DFT results

r2SCAN gives Au2In2SnBi in R3m a D(E) averaged from about 0.4 eV below to about 0.4 eV above EF of 0.366 states/eV per atom.
PBEsol predicts that monoclinic In2La3Ni4 in C2/m (remark: doubtful: the average over energy may be far from the value at the Fermi level itself, and can even change the other way) has a D(E) averaged from about 0.4 eV below to about 0.4 eV above EF of 0.790 states/eV per atom.
r2SCAN+SOC gives the neutral Mo vacancy (V_Mo) (site 3 of 3) in rhombohedral Mo7Ti in R-3m (32-atom cell) a D(E) averaged from about 0.4 eV below to about 0.4 eV above EF of 0.649 states/eV per atom.
HSE06 gives a neutral Pt vacancy in Ca3Pt2Rh2Ge4 in Immm (33-atom cell) a D(E) averaged from about 0.4 eV below to about 0.4 eV above EF of 0.316 states/eV per atom.
vdW-DF-cx predicts that the neutral P vacancy (V_P) in hexagonal MoP2Pd in P6_3/mmc (32-atom cell) has a D(E) averaged from about 0.4 eV below to about 0.4 eV above EF of 0.403 states/eV per atom.
rev-vdW-DF2 gives the neutral Se vacancy (V_Se) in trigonal MoS3SeTa in P-3m1 (36-atom cell) a D(E) averaged from about 0.4 eV below to about 0.4 eV above EF of 0.300 states/eV per atom.
HSEsol predicts that neutral antisite S on the Hf sublattice (S_Hf) in trigonal Hf2NbS10Zr2 in P-3m1 (45-atom cell) has a D(E) averaged from about 0.4 eV below to about 0.4 eV above EF of 0.150 states/eV per atom.
r2SCAN+SOC gives a neutral interstitial H atom (H_i) in orthorhombic CaO6Pb2Pt in Cmmm (30-atom cell) a D(E) averaged from about 0.4 eV below to about 0.4 eV above EF of 0.094 states/eV per atom.
MS-PBEl predicts that hexagonal AlCu2Ti in P6_3/mmc has a D(E) averaged from about 0.4 eV below to about 0.4 eV above EF of 0.436 states/eV per atom.
PBEsol gives the neutral Sr vacancy (V_Sr) (site 1 of 2) in trigonal Fe2O9Sr3Ti in P-3m1 (45-atom cell) a D(E) averaged from about 0.4 eV below to about 0.4 eV above EF of 0.282 states/eV per atom, a spin polarization near the Fermi level of -18.43 %, a net spin magnetic moment per cell of 17.61 μ_B and a largest local spin magnetic moment μ_spin of 2.255 μ_B.
HISS gives CGaTi2 MAX phase a D(E) averaged from about 0.4 eV below to about 0.4 eV above EF of 0.247 states/eV per atom.
PBEsol predicts that tetragonal ordered Sn0.5Ge0.5 in P-4m2 has a D(E) averaged from about 0.4 eV below to about 0.4 eV above EF of 0.138 states/eV per atom.
HSE06 gives a substitutional Pb impurity at the Cr site (Pb_Cr) in tetragonal Cr2PdTe4 in I4_1/amd (1 in 8) a D(E) averaged from about 0.4 eV below to about 0.4 eV above EF of 0.365 states/eV per atom, a spin polarization near the Fermi level of 3.18 %, a net spin magnetic moment per cell of 19.14 μ_B and a largest local spin magnetic moment μ_spin of 3.383 μ_B.
PBEsol predicts that Br substituting for Te in Co2AuTe4 in I41/amd (1 in 16) has a D(E) averaged from about 0.4 eV below to about 0.4 eV above EF of 0.441 states/eV per atom.
WC predicts that a substitutional Sb impurity at the Ge site (Sb_Ge) in cubic Co7Ge6Ti4 in Im-3m (8.33% Sb) has a D(E) averaged from about 0.4 eV below to about 0.4 eV above EF of 0.806 states/eV per atom.
r2SCAN predicts that a substitutional Hf impurity at the Ti site (Hf_Ti) in trigonal Al3Ru6Ti2W in P-3m1 (1 in 6) has a D(E) averaged from about 0.4 eV below to about 0.4 eV above EF of 0.491 states/eV per atom.
r2SCAN+D3(BJ) predicts that a neutral S vacancy (site 6 of 8) in NbWV2S8 in P3m1 (36-atom cell) has a D(E) averaged from about 0.4 eV below to about 0.4 eV above EF of 0.309 states/eV per atom, a spin polarization near the Fermi level of -18.51 %, a net spin magnetic moment per cell of 6.753 μ_B and a largest local spin magnetic moment μ_spin of 0.976 μ_B.
r2SCAN predicts that WIr2Co in Ama2 has a D(E) averaged from about 0.4 eV below to about 0.4 eV above EF of 0.505 states/eV per atom, a spin polarization near the Fermi level of 3.82 % and a largest local spin magnetic moment μ_spin of 1.423 μ_B.
rev-vdW-DF2 gives Ti2GaN in P63/mmc a D(E) averaged from about 0.4 eV below to about 0.4 eV above EF of 0.444 states/eV per atom.
PBEsol gives a substitutional Ru impurity at the Ge site (Ru_Ge) in cubic Fe13Ge3 in Pm-3m (1 in 6) a D(E) averaged from about 0.4 eV below to about 0.4 eV above EF of 0.967 states/eV per atom, a spin polarization near the Fermi level of -0.33 %, a net spin magnetic moment per cell of 52.64 μ_B and a largest local spin magnetic moment μ_spin of 2.447 μ_B.
PBEsol gives tetragonal GeMn2Ni in P4/mmm a D(E) averaged from about 0.4 eV below to about 0.4 eV above EF of 0.876 states/eV per atom, a spin polarization near the Fermi level of -0.27 % and a largest local spin magnetic moment μ_spin of 2.280 μ_B.
rVV10 predicts that trigonal Hf2S4Se2Ta in P-3m1 has a D(E) averaged from about 0.4 eV below to about 0.4 eV above EF of 0.311 states/eV per atom, a Voigt–Reuss–Hill shear modulus of 25.91 GPa, a Young's modulus (Voigt–Reuss–Hill average) of 64.03 GPa, a C11 of 131.8 GPa, a C12 of 27.64 GPa and a C13 of 11.75 GPa.
r2SCAN+SOC gives a neutral interstitial H atom (H_i) in tetragonal Al2PtYZn in I4mm (25-atom cell) a D(E) averaged from about 0.4 eV below to about 0.4 eV above EF of 0.431 states/eV per atom.
HSE12 predicts that Se substituting for N (site 2 of 8) in HfW3Mo4N8 in Pm (1 in 16) has a D(E) averaged from about 0.4 eV below to about 0.4 eV above EF of 0.200 states/eV per atom.